First-principles data

Formula & Case & Method & Remark & A$_{iso}$(¹⁹⁷Au) [MHz] & Dipolar part T of the ¹⁹⁷Au hyperfine coupling (A∥ = a$_{iso}$ + 2T) [MHz] \\
\hline
elemental silicon & complex of substitutional Au and substitutional Se, charge 0, spin 1/2, about Cs symmetry, nucleus: Au with 3 Si at 2.35 to 2.37 Å and 1 Se at 2.76 Å, part of the defect and with the most spin & PBEsol on HSE06 geometries & transition-metal guests' couplings missed their lab check; not a gapped ground state in this method; sensitive to the k-mesh; the orbital term is left out, and may be large & -12.9 & 14.3 \\